Simulation summary

Q: What does Boltzmann equation in r2SCAN give for orthorhombic SrH2Cl4 (Fdd2, #43) (temperature: 300)?
A: The mean phonon Γ/ω at 300 K (r2SCAN BTE) is 15.18 %.

Task: estimate the AMSET without the carriers' screening of phonons (r2SCAN's bands fitted to HSE06's, with spin-orbit coupling) result for ZnSeO3·H2O (P21/c).
Answer: AMSET-calculated hole mobility μ_h at 600 K 1 cm²/(V s), maximum p-type power factor at 600 K from AMSET 2.0 μW/(cm K²), p-type Seebeck coefficient S (10¹⁹ cm⁻³, 600 K, AMSET) 562 μV K⁻¹, peak p-type ZT at 600 K with an assumed lattice thermal conductivity 0.11, hole drift mobility along the second-best axis at T = 600 K from AMSET 1 cm²/(V s) and intrinsic hole–polar-phonon scattering rate at 600 K 767.7 per ps

Task: estimate the r2SCAN+rVV10 result for monoclinic InSb3Te6 (P2_1/m, #11).
Answer: bulk modulus B_0 24 GPa

Task: estimate the G₀W₀@r2SCAN result for Ba3Ga3Si (Imm2) (start: r²SCAN).
Answer: excited-electron lifetime at 2 eV from one-shot GW 3.6 fs, electron IMFP at 2 eV (G0W0) 1.5 nm, G0W0 quasiparticle lifetime of holes 2 eV below the Fermi level 2.3 fs, hole IMFP at 2 eV (G0W0) 0.7 nm and electron IMFP at 5 eV (G0W0) 0.7 nm